Computed values

In-Ga-O in the amorphous phase (In:Ga at. ratio 1:2), melt-quench model no. 6, without defects
functional: r2SCAN ΔSCF
remark: such values missed their lab check; a learned potential made the glass
change in the mean binding-energy difference O 1s less In 3d (relative to crystalline In2O3): 0.31 eV
change in the mean binding-energy difference O 1s less Ga 2p (relative to crystalline β-Ga2O3): -0.18 eV

amorphous In-Zn oxide (In:Zn = 1:2), defect-free, quenched sample 6
functional: LAK ΔSCF on r2SCAN geometries
remark: such values missed their lab check; a learned potential made the glass
change in the mean binding-energy difference O 1s less In 3d (relative to crystalline In2O3): -0.06 eV
change in the mean binding-energy difference O 1s less Zn 2p (relative to crystalline ZnO): -0.51 eV